Task: estimate the r2SCAN on HSE06 geometries result for C on B's site next to Si on B's site in h-BN [P63/mmc] (at the measured lattice, charge +1, spin 1/2, about C1 symmetry, nucleus: N with 2 B at 1.41 to 1.44 Å and 1 Si at 1.68 Å, 1.68 Å from the atom with the most spin).
Answer: quadrupolar coupling constant CQ for nitrogen-14 -1.39 MHz and atomic spin population (Voronoi partitioning) 0.065 electrons

Task: estimate the r2SCAN on HSE06 geometries result for Mn on Ga's site next to a vacancy of N in wurtzite GaN [P63mc] (charge -1, spin 2, about C1 symmetry, nucleus: N with 4 Ga at 1.92 to 1.97 Å, 3.59 Å from the atom with the most spin, mean of 2 alike) (remark: may be spin-contaminated).
Answer: quadrupolar coupling constant CQ for nitrogen-14 -0.21 MHz and atomic spin population (Voronoi partitioning) -0.035 electrons

Q: What does r2SCAN on HSE06 geometries give for Ge replacing Al complexed with Si replacing Al (GeAl–SiAl) in 2H-AlN (charge +1, spin 1/2, about Cs symmetry, nucleus: N with 3 Al at 1.87 to 1.91 Å and 1 Ge at 1.96 Å, 1.96 Å from the atom with the most spin) (remark: this charge is never the stable one)?
A: The quadrupolar coupling constant CQ for nitrogen-14 is 1.51 MHz and the atomic spin population (Voronoi partitioning) is 0.145 electrons.

Task: estimate the r2SCAN on HSE06 geometries result for C replacing N complexed with P replacing Si (CN–PSi) in sinoite (N2OSi2) (charge -1, spin 1/2, about C1 symmetry, nucleus: N with 2 Si at 1.68 to 1.70 Å and 1 P at 1.86 Å, 1.86 Å from the atom with the most spin) (remark: this charge is never the stable one).
Answer: quadrupolar coupling constant CQ for nitrogen-14 -2.24 MHz and atomic spin population (Voronoi partitioning) 0.195 electrons